Calculated properties

TaNi12Ge3 (P4/mmm), interstitial C; r2SCAN meta-GGA; binding energy of a single interstitial C atom: -1.66 eV; lattice volume expansion due to a single carbon interstitial: 9.2 Å³; net cell magnetic moment change ΔM for one added C atom: 0.00 μB
Ta6Ni16Ge3Si4 (I4/mmm), C interstitial defect; r2SCAN meta-GGA; binding energy of a single interstitial C atom: 2.31 eV; lattice volume expansion due to a single carbon interstitial: 1.0 Å³; net cell magnetic moment change ΔM for one added C atom: 0.95 μB